First-principles data

compound  space group  system  functional  remark  result
Si(100)-(2×1) with coadsorbed OH and H (one pair per dimer, all OH along one edge of the dimer row)  -  band of the bend of OH bonded to Si (mixed with the Si-O stretch of OH bonded to Si; 2 modes per cell) at the reacting site before the step O-H* + Hf(NEtMe)4 → O-Hf(NEtMe)3* + HNEtMe, computational cell 1.2 nm² in area  rev-vdW-DF2  -  intensity-weighted mean harmonic frequency 889 cm^-1
bare AlN(10-10)  -  C atom (in C2H6N; bonded to 3 H and N; one of 2 alike) of reacted Ta(NMe2)5 (split into C8H24N4Ta (on Al and N) and C2H6N (on Al)), coverage 0.59 per nm²  PBEsol ΔSCF on r2SCAN+rVV10 geometries  its lab check passed, but had no case like this; other products may be lower  C 1s core-level binding energy (CLBE, from the surface's pre-adsorption vacuum level, aligned to one measured peak) 290.11 eV
reaction NiCl2* + Si* → NiCl* + SiCl* on Ni/Si-terminated NiSi(111) precovered with 2.6 Si per nm²  -  slab area 1.16 × 10⁻¹⁴ cm² per cell  r2SCAN+rVV10//rev-vdW-DF2  the same calculation in rev-vdW-DF2 missed its lab check on clean surfaces' barriers  difference in gas-referenced transition-state energy between the covered and clean surfaces (covered − clean) 1.54 eV
cyclo[CCHCHCHCHCH](ads) + O(ads) → cyclo[CCCHCHCHCH](ads) + OH(ads) on Ir(100)  -  -  r2SCAN+rVV10//rev-vdW-DF2  not checked against measurements  ΔEr (each adsorbed species calculated separately) -0.37 eV
monoclinic HfO₂  -  Fe interstitial (Feᵢ), ground-state structure at each charge state q  r2SCAN  not checked against measurements  relaxation volume ΔV_rel of the +3 charge state, Fermi energy at the valence band edge 6.8 Å3; relaxation volume ΔV_rel of the +3 charge state, Fermi energy at the conduction band edge 9.4 Å3
a Ge dangling bond (backed by three Ge) near the interface of SiO2 on Ge(001)  -  0.7 Å into the Ge from interface 1, total charge 0, reaction: Ge• + HCl → Ge-Cl + H  r2SCAN  one path at one site in one model; the released atom ends up bonded, not free; an end point may not be fully relaxed; the reactants have a lower arrangement; only H's modes are counted; not checked against measurements  ZPE correction to Ea,fwd with ordinary hydrogen (protium) -0.107 eV; ZPE correction to Ea,fwd with D in place of H -0.076 eV; ZPE correction to the reverse activation energy (H) -0.084 eV; ΔZPE of the reverse barrier with deuterium -0.060 eV; ZPE correction to the reaction energy (H) -0.023 eV; reaction ZPE change, products minus reactants, with D -0.016 eV
O-vacancy–2H complex near the interface of a HfO₂ overlayer on Si(001)  -  d = 2.7 Å from interface 1 (upper Si(001)/a-HfO₂ interface) into amorphous HfO₂  HSE06  one site in one model; shallow levels aren't counted; the passivant doesn't stay bonded at the defect  stable charge state at the Si VBM 4 e; q at EF = E_CBM of Si 0.00 e
free-standing (1̄11) slab of monoclinic (P21/c) Hf₀.₅Zr₀.₅O₂ with 6 cation layers  -  Hf and Zr in alternate planes, with 2 H2O taken up on each face, doped with 1 Si for Hf per 44 Å² cell, dopants in the outermost cation layer at the face with the higher vacuum level before doping  r2SCAN+rVV10  not checked against measurements; includes a lasting rearrangement of the host; sensitive to the arrangement of H  change in vacuum level difference upon doping (initially higher-E_vac face minus initially lower-E_vac face) -0.30 eV
SiC  No. 186  Al substituting for Si at the Si core of an intrinsic (vacancy-type) Frank partial, 4H polytype, b = 1/4[0001], ξ along ⟨11-20⟩, faulted (0001) plane, lowest-energy core among those searched, 12.3 Å line length per defect  HSE06 on r2SCAN geometries  the same calculation in r2SCAN missed its lab check in Si; the clean core has a lower form, which was corrected for  Eb to the dislocation (Eb > 0 attractive), EF − E_VBM = 0.59 eV 2.56 eV; Eb to the dislocation (Eb > 0 attractive), EF − E_VBM = 2.27 eV 0.68 eV
H interstitial in an amorphous In-Zn mixed oxide (In:Zn = 5:1 by moles of metal)  -  simulation cell of 174 atoms, sample ID 5, Fermi level at the conduction band bottom, energies vs. ½H₂  r2SCAN  a learned potential made the glass; the activation energy is too high, to judge by measurements  sum of the lowest formation energy and the long-range migration barrier, charge +1 -0.41 eV
the gas-phase protolysis Hf(N(CH3)2)4 + (CH3)3CNH2 → Hf((CH3)3CNH)(N(CH3)2)3 + HN(CH3)2  -  -  transition-state theory with Eckart tunneling on ωB97M-V//ωB97X-D3(BJ)  this method missed its lab check on rates  log₁₀ of the rate coefficient in cm³ molecule⁻¹ s⁻¹ at 100 °C in the high-pressure limit -16.9; log₁₀ of the rate coefficient in cm³ molecule⁻¹ s⁻¹ at 200 °C in the high-pressure limit -16.7; log₁₀ of the rate coefficient in cm³ molecule⁻¹ s⁻¹ at 300 °C in the high-pressure limit -16.6; log₁₀ of the rate coefficient in cm³ molecule⁻¹ s⁻¹ at 400 °C in the high-pressure limit -16.4
activated complex in the gas-phase protolytic reaction between SiH(CH₃)₃ and H₂ that yields SiH₂(CH₃)₂ and CH₄  -  on the singlet potential energy surface  ωB97X-D3(BJ)  -  breaking Si–C bond length 2.19 angstrom; MBO(Si–C) for the breaking bond 0.56; hydrogen–hydrogen separation in the breaking bond 1.13 angstrom; Mayer bond order of the breaking H-H bond 0.34; bond-forming Si···H distance 1.76 angstrom; MBO(Si···H) for the bond being formed 0.42
amorphous indium-gallium oxide (1:2 In:Ga)  -  Ga atom (bonded to 4 O; 2.76 Å from the defect) at interstitial H (charge -1; as a hydroxyl; nearest metals Ga at 2.4 Å, Ga at 2.5 Å, Ga at 2.8 Å, In at 2.9 Å and In at 3.2 Å)  HSE06 on r2SCAN geometries  such values missed their lab check; a learned potential made the glass; metals trap two of the electrons, and in HSE06 such forms are almost never as stable as charge +1; includes a lasting rearrangement of the glass  C_Q(⁷¹Ga) 20.2 MHz
wurtzite GaN  No. 186  complex of a substitutional Sc impurity at the Ga site and a N interstitial (Sc_Ga–Nᵢ), total spin moment of 1 μB in the 0 charge state and 0 μB in the -1 charge state  HSE06  such values missed their lab check  emission FWHM at 0 K for hole capture in charge state -1 0.42 eV
interstitially incorporated Co in amorphous MgSiO₃  -  Fermi level at the middle of the band gap  PBEsol on r2SCAN geometries  not checked against measurements; a learned potential made the glass  thermodynamically stable charge state 1 e
gas-phase dissociative ionization e⁻ + VCp(OH) → VCp⁺ + OH + 2 e⁻  -  -  PBE0-D3(BJ)//ωB97X-D3(BJ)  not checked against measurements  0 K thermochemical threshold energy 10.93 eV
elementary step SiH₂I₂* → SiH₂I* + I* on the Si-terminated (110) surface of Mo₃Si at a preadsorbed Si coverage of 8.9 nm⁻²  -  slab area 1.35 × 10⁻¹⁴ cm² per cell  RPBE//rev-vdW-DF2  DFT didn't follow the whole path; the reactant is unbound in this method, so this means little  forward barrier Ea,fwd, referenced to the adsorbed reactant 0.61 eV
beta-Ga₂O₃  No. 12  complex of a substitutional Fe impurity at the Ga site and a substitutional S impurity at the O site (Fe_Ga–S_O), ground-state structure at each charge state q  HSE06  the supercell may bias an open shell's anisotropy; not checked against measurements  shift of the defect formation energy on -1.5% hydrostatic volume change, q = -1, Fermi level pinned at the valence band maximum 263 meV; shift of the defect formation energy on +1.5% hydrostatic volume change, q = -1, Fermi level pinned at the valence band maximum -257 meV; formation energy at -2% (001) biaxial strain relative to the unstrained crystal, charge state -1, Fermi level at the valence band maximum 348 meV; formation energy at +2% (001) biaxial strain relative to the unstrained crystal, charge state -1, Fermi level at the valence band maximum -462 meV; strain-induced shift in formation energy for charge state q = -1 with EF at the valence band maximum, uniaxial stress along [100], ε = -1% 14 meV; strain-induced shift in formation energy for charge state q = -1 with EF at the valence band maximum, uniaxial stress along [100], ε = +1% -17 meV
Zr(NEtMe)4 adsorbed on bare Si0.5Ge0.5(100), with buckled dimers (p(2×2))  -  coverage 0.41 per nm², intact  RPBE-D3//r2SCAN+rVV10  the same calculation in r2SCAN+rVV10 missed its lab check; partly dissociated, with a bond stretched by over 18%; one random arrangement of the alloy  adsorption energy E_ads (negative = exothermic) -2.87 eV
cubic In₂O₃  -  substitutional Se impurity at the O site (Se_O), μ_tot(q = +3) = 1 μB, μ_tot(q = +2) = 0 μB, q = +2 in a metastable atomic configuration  DD-r2SCAN  it has rearranged away from the named sites; one charge is never the lowest (negative U); such values missed their lab check  vertical emission energy for radiative electron capture at charge state +3 0.59 eV; E_abs for electron photoemission to the conduction band from q = +2 (vertical) 3.09 eV
HF₂⁻-induced splitting of Si(OSiH₃)F₂-OSiH₃ (SiO₂ model cluster) at its Si–O bond under aqueous conditions  -  plus 6 explicit H2O, etchant conc. 1 M, proceeding associatively  ωB97M-V/C-PCM//B3LYP-D4  this method missed its lab check; the change with temperature is unreliable  log10 of the Eyring rate constant per bond (s⁻¹) at 80 °C and 1 M etchant 5.4
bare Rh(111)  -  ordered monolayer of the thiol C6H6S (R-SH → RS* + ½ H2, R = phenyl), 4.02 molecules per nm², 2 per cell  r2SCAN+rVV10 on rev-vdW-DF2 geometries  not checked against measurements; a ring has leant over, and binds through its carbons  monolayer formation energy per molecule from the uncoated substrate and the vapor (negative values favorable) -2.43 eV
a free-standing (101) film of 8 cation layers cut from polar orthorhombic (Pca21) Hf0.5Zr0.5O2  -  polar axis c, Hf and Zr in alternate planes, at +1.5% biaxial strain, with 1 × (OH⁻ added on the positive face and H⁺ added on the negative face) per 38 Å² cell  r2SCAN+rVV10  not checked against measurements  cation interlayer distance d_7,8, counted from the positive polar face 1.590 angstrom
Hf₀.₅Zr₀.₅O₂, tetragonal, S.G. P42/nmc, cation sites 3.12% La and 3.12% P  -  fully relaxed Hf₁₅Zr₁₅LaPO₆₄ supercell, one special quasi-random structure  r2SCAN+rVV10  this method missed its lab check  energy relative to the polar o-phase (Pca2_1) -25.4 meV per formula unit